r2SCAN+rVV10 run on HgMoF₆ in R3̄m, #166 finished: median optical transition energy = 0.936 eV
rev-vdW-DF2 run on HfO₃ in Cmcm, #63, under biaxial strain of +1% in the (010) plane, other dimensions fixed finished: median optical transition energy = 9.036 eV, strain energy per atom = 2.100 meV atom⁻¹, mean in-plane stress (negative in compression) = 3.360 GPa
r2SCAN meta-GGA run on ordered Mg₂Si₀.₇₅Ge₀.₂₅O₄ in Pm, #6 finished: median optical transition energy = 12.95 eV
DFT-LDA run on TiSeS₄ in P2/m, #10, under biaxial strain of -3.6% in the (100) plane, other dimensions fixed finished: median optical transition energy = 1.966 eV
SCAN run on ordered Ba₀.₅Ca₀.₅Al₂O₄ in Pm, #6, -2.25% isotropic strain within the (100) plane finished: median optical transition energy = 12.62 eV, strain energy per atom = 11.35 meV atom⁻¹, mean in-plane stress (negative in compression) = -7.311 GPa
r2SCAN meta-GGA run on InAl₄BN₆ in Cm, #8 finished: median optical transition energy = 8.747 eV
DFT (PBEsol) run on ordered Ga₀.₄Al₀.₆P in Cm, #8, uniaxial [100] strain of +1.5%, laterally clamped finished: median optical transition energy = 4.487 eV, strain energy per atom = 2.250 meV atom⁻¹, uniaxial stress (+ tensile, − compressive) = 2.445 GPa
rev-vdW-DF2 run on SiNH₆F in R3m, #160, P = 1 GPa finished: median optical transition energy = 9.865 eV
mBJ run on CrSi₂ in Fddd, #70, +3.38% shear deformation between [010] and [100] finished: median optical transition energy = 2.467 eV
r2SCAN meta-GGA run on cubic SnTe, uniaxial [111] strain of +1.5%, laterally clamped finished: median optical transition energy = 1.483 eV, strain energy per atom = 1.521 meV atom⁻¹, uniaxial stress (+ tensile, − compressive) = 1.013 GPa
HSE06+BSE run on Ca₄TeSF₄ in Cmmm, #65, +2.4% uniaxial deformation along [010] finished: median optical transition energy = 5.567 eV
HSE06+BSE run on Na₂AlH₅ in P4/mmm, #123, +3.6% isotropic strain within the (110) plane finished: median optical transition energy = 5.337 eV
DFT (PBEsol) run on Ba₄Ga₆O₁₂S in I4̄3m, #217 finished: median optical transition energy = 8.363 eV
HLE16 run on delafossite AgAlO₂ in R3̄m, #166 finished: median optical transition energy = 6.633 eV
r2SCAN meta-GGA run on ordered Cd₀.₇₅Hg₀.₂₅S in R3m, #160, under biaxial strain of +3% in the (112̄0) plane, other dimensions fixed finished: median optical transition energy = 4.974 eV, mean in-plane stress (negative in compression) = 3.588 GPa
r2SCANh run on Na2TaVS4 in P-62m finished: median optical transition energy = 3.799 eV
HLE17 run on alpha-quartz SiO₂ in P3₂21, #154, +3.6% shear deformation between [112̄0] and [0001] finished: median optical transition energy = 14.83 eV
DFT (PBEsol) run on LaYbH2O4 in Pm, -2.4% biaxial strain in the (100) plane (remark: 4f levels left out) finished: median optical transition energy = 9.607 eV, strain energy per atom = 8.312 meV atom⁻¹, mean in-plane stress (negative in compression) = -4.749 GPa
HSE06+BSE run on CaSeF₆ in C2/m, #12 finished: median optical transition energy = 8.520 eV
r2SCAN meta-GGA run on Mg2HgCdTe4 in P3m1, on the lattice of Mg2HgZnTe4 finished: median optical transition energy = 4.923 eV
r2SCAN+rVV10 run on PbS in Cmcm, #63, P = 4 GPa finished: median optical transition energy = 3.496 eV
HSE06+BSE run on CHN in I4mm, #107, P = 2 GPa finished: median optical transition energy = 10.16 eV
rev-vdW-DF2 run on Ta₃SBr₇ in Cm, #8, uniaxial [010] strain of +3%, laterally clamped finished: median optical transition energy = 4.361 eV, strain energy per atom = 6.689 meV atom⁻¹, uniaxial stress (+ tensile, − compressive) = 2.894 GPa
DFT (PBEsol) run on HgN₄H₈Cl₂ in C2/m, #12, in the unit cell of ZnN₄H₈Cl₂ finished: median optical transition energy = 9.068 eV
DFT (PBEsol) run on ordered Mg₂Sn₀.₅Si₀.₅O₄ in P3m1, #156 finished: median optical transition energy = 9.877 eV
r2SCAN meta-GGA run on K₂FeFCl₄ in P4/mmm, #123 (remark: not the ground state; doubtful: two programs disagree under PBEsol) finished: median optical transition energy = 9.545 eV
TASK run on KSrSb in P4/nmm, #129 finished: median optical transition energy = 5.085 eV
TASK run on CaZrO₃ in Amm2, #38, in the unit cell of PbZrO₃ finished: median optical transition energy = 9.695 eV
DFT (PBEsol) run on Ba₂ScBiSn₂O₉ in Cmmm, #65, in the unit cell of Ba₂ScBiPb₂O₉ finished: median optical transition energy = 5.521 eV
r2SCAN meta-GGA run on akimotoite (MgSiO3) in R-3, -1.5% biaxial strain in the (11-20) plane finished: median optical transition energy = 14.57 eV, strain energy per atom = 6.011 meV atom⁻¹, mean in-plane stress (negative in compression) = -7.059 GPa
v2-sregTM run on 4H-ZnS in P6₃mc, #186, +0.5% isotropic strain within the (112̄0) plane finished: median optical transition energy = 6.329 eV
DFT (PBEsol) run on PbGe₃Te₄ in R3m, #160, P = 2 GPa finished: median optical transition energy = 1.556 eV